When neutral antisite S on the Se sublattice (SSe) (site 1 of 3) in ordered In$_{0.75}$Ga$_{0.25}$Se$_{0.75}$S$_{0.25}$ in P3m1, trigonal (32-atom simulation cell, with respect to the elemental phases) is calculated with PET-OMAD-S+D3(BJ) (machine-learned potential), the formation energy is -0.4 eV.
When neutral antisite Zr on the Ga sublattice (ZrGa) in Zr$_2$Ga in I4/mcm, tetragonal (Zr-rich case, periodic cell with 24 atoms) is calculated with DFT-PBE (remark: doubtful: it includes the strain energy of another functional's geometry), the formation energy is 0.7 eV.
We ran SevenNet-0 (machine-learned potential) on a neutral Te vacancy (VTe) (next to 3 Cd and 1 Hg) in Cd$_3$Hg$_3$Se$_2$Te$_4$ in P1, triclinic (24-atom simulation cell, with respect to the elemental phases) and found that its formation energy is 1.6 eV.
When a neutral C vacancy (VC) in NbC in I4/mmm, tetragonal (-0.8% biaxial (001) strain, 32-atom supercell, Nb-rich conditions) is calculated with DFT-PBEsol, the formation energy is -1.1 eV.
We ran DFT-r2SCAN on a neutral Si vacancy (site 11 of 11) in SnSi11 in Cm (36-atom cell, Si-rich) and found that its formation energy is 1.5 eV.
We ran DFT-PBEsol on a neutral S interstitial in Pb5S4Se in C2/m (30-atom cell, from the pure elements) and found that its formation energy is 1.3 eV.
We ran DFT-PBE on a neutral Al-on-Ga antisite (site 3 of 4) in InGa4AlSb6 in P3m1 (36-atom cell, from the pure elements) and found that its formation energy is 0.0 eV.
We ran PET-OMat-S (machine-learned potential) on a neutral Ga vacancy (VGa) (site 1 of 2) in ordered In$_{0.5}$Ga$_{0.5}$N in P3m1, trigonal (+1.5% biaxial epitaxial strain on (0001) (ordered-phase indexing), 32-atom simulation cell, elemental phases as reference) and found that its formation energy is 6.6 eV.
We ran DFT-PBEsol on neutral antisite Pt on the Ge sublattice (PtGe) in PtGe$_2$ in Pnnm, orthorhombic (Pt-rich case, periodic cell with 24 atoms) and found that its formation energy is 0.5 eV.
We ran DFT (LDA) on a neutral Ti vacancy (VTi) in TiCuAl$_4$ in I$\bar{4}$m2, tetragonal (24-atom simulation cell, with respect to the elemental phases) and found that its formation energy is 1.8 eV.
We ran PBE+D3 on a neutral S vacancy in Hg2SSe in P3m1 (36-atom cell, from the pure elements) (remark: doubtful: it includes the strain energy of another functional's geometry) and found that its formation energy is 1.3 eV.
When a neutral Mo vacancy (VMo) (next to 3 S and 3 Se) in ordered MoS$_{0.5}$Se$_{1.5}$ in P3m1, trigonal (24-atom simulation cell, with respect to the elemental phases) is calculated with DFT (LDA) (remark: doubtful: it includes the strain energy of another functional's geometry), the formation energy is 5.9 eV.
When neutral antisite Zr on the Hf sublattice (ZrHf) (site 2 of 2) in ordered Hf$_{0.75}$Zr$_{0.25}$O$_2$ in P2/m, monoclinic (24-atom simulation cell, with respect to the elemental phases) is calculated with MACE-MPA-0 (machine-learned potential), the formation energy is 0.7 eV.
When a neutral Ti vacancy (VTi) in TiTaNbC$_3$ in I4mm, tetragonal (30-atom simulation cell, with respect to the elemental phases) is calculated with DFT-PBEsol, the formation energy is 6.3 eV.
When a neutral Co interstitial (Co$_{\mathrm{i}}$) in fcc Co (27-atom simulation cell, with respect to the elemental phases) is calculated with DFT-PBEsol, the formation energy is 5.1 eV.
We ran DFT-r2SCAN on neutral antisite Al on the As sublattice (AlAs) in Al$_3$AsSb$_2$ in Cm, monoclinic (30-atom simulation cell, with respect to the elemental phases) (remark: doubtful: it includes the strain energy of another functional's geometry) and found that its formation energy is 3.5 eV.
We ran DFT-PBE on a neutral Pd-on-Zn antisite in Ti2PdZn in P4/mmm (under +2% of biaxial strain in the (001) plane, 32-atom cell, from the pure elements) (remark: doubtful: it includes the strain energy of another functional's geometry) and found that its formation energy is -0.5 eV.
We ran DFT-PBE on a neutral B interstitial in L12 Ag3Au in Pm-3m (32-atom cell, Au-rich) (remark: doubtful) and found that its formation energy is 1.9 eV.
We ran PET-MAD-S 1.6 (machine-learned potential) on a neutral Pd vacancy (VPd) (next to 6 Pd and 6 Pt) in PtPd$_2$ in P$\bar{3}$m1, trigonal (Pd-rich case, periodic cell with 24 atoms) and found that its formation energy is 1.1 eV.
We ran r2SCAN+rVV10 on a neutral Zr interstitial (Zr$_{\mathrm{i}}$) in Zr$_2$TiSnN$_4$Cl$_4$ in Fmm2, orthorhombic (36-atom simulation cell, with respect to the elemental phases) and found that its formation energy is -1.0 eV.
When a neutral Zn vacancy (VZn) (site 3 of 5) in CdZn$_5$S$_6$ in P3m1, trigonal (48-atom simulation cell, with respect to the elemental phases) is calculated with DFT (LDA) (remark: doubtful: it includes the strain energy of another functional's geometry), the formation energy is 4.1 eV.
When a neutral C interstitial in MnGa4 in Im-3m (30-atom cell, Ga-rich) is calculated with DFT-PBEsol, the formation energy is 2.7 eV.
We ran PET-OMat-S+D3(BJ) (machine-learned potential) on neutral antisite Ga on the In sublattice (GaIn) in ordered In$_{0.5}$Ga$_{0.5}$S$_{0.5}$Se$_{0.5}$ in P$\bar{6}$m2, hexagonal (32-atom simulation cell, with respect to the elemental phases) and found that its formation energy is -0.2 eV.
When a neutral Yb vacancy (VYb) in YbC$_6$ in P6$_3$/mmc, hexagonal (C-rich case, periodic cell with 56 atoms) is calculated with DFT-r2SCAN (remark: doubtful), the formation energy is -0.3 eV.